First-principles data

SevenNet-0 (machine-learned potential) gives ZrNbPt<sub>2</sub>Pd<sub>4</sub> (space group P4/mmm) a bulk modulus B of 203 GPa.
PET-OMat-S (machine-learned potential) gives Sc<sub>4</sub>RhCo<sub>2</sub>Cd (space group R-3m) a bulk modulus B of 100 GPa.
PET-OMat-S (machine-learned potential) predicts that Cd<sub>3</sub>Sn<sub>2</sub>Se<sub>2</sub>Te<sub>3</sub> (space group C2/m) has a bulk modulus B of 30 GPa.
GGA-PBEsol gives Li<sub>3</sub>NpO<sub>4</sub> (space group Fmmm) a bulk modulus B of 95 GPa.